Calculated properties

Q: What does r²SCAN+rVV10 give for the orthorhombic perovskite-structured YAlO3(100)–Al3Sc(111) interface?
A: The separation between the metal and substrate slabs is 2.08 Å.